compound & theory & result \\
\hline
orthorhombic PrScO$_{3}$(101) with a monoclinic Al$_{2}$O$_{3}$(100) overlayer & r2SCAN+rVV10 & ideal work of separation (W$_{sep}$) 1.71 J m⁻²; smallest cross-interface atomic separation 1.88 Å; interface dipole Δ 1.50 eV \\
cubic K$_{3}$OI(100) with an orthorhombic YScO$_{3}$(100) overlayer & r2SCAN+rVV10 & ideal work of separation (W$_{sep}$) 1.35 J m⁻²; smallest cross-interface atomic separation 2.19 Å; interface dipole Δ 3.13 eV \\
cubic GaAs(100) with a tetragonal ZnSnAs$_{2}$(100) overlayer, fit 2 & r2SCAN+rVV10 & ideal work of adhesion 1.95 J m⁻²; min. cross-interface atomic distance 2.41 Å; interface dipole Δ -0.40 eV \\
rhombohedral NaLuS$_{2}$(10-14) with a tetragonal AlGaAs$_{2}$(100) [zincblende (110)] overlayer & r2SCAN+rVV10 & ideal work of separation (W$_{sep}$) 0.65 J m⁻²; smallest cross-interface atomic separation 2.39 Å; interface dipole Δ 1.45 eV \\